First-principles data

Compound & Space group & Functional & Result \\
\hline
YNi4Sn & Cmmm & vdW-DF3-opt1 & volume per atom 14.8 A^3/atom \\
Na2HgGeTeSSe2 & P1 & HSE06 & computed lowest direct bandgap 1.433 eV; hole effective mass mh* harmonically averaged over directions 0.816 mₑ \\